First-principles data

interstitial H near the interface of amorphous Al2O3 on β-Ga2O3(-201), 1.2 Å into the amorphous Al2O3 from interface 2, bonded to 1 O at charge +1, bonded to 1 Ga at charge -1 by HISS (remark: one site in one model; a metastable level in HSE06; the same calculation in HSE06 missed its lab check) => (0/-1) CTL referenced to the VBM of β-Ga2O3 2.82 eV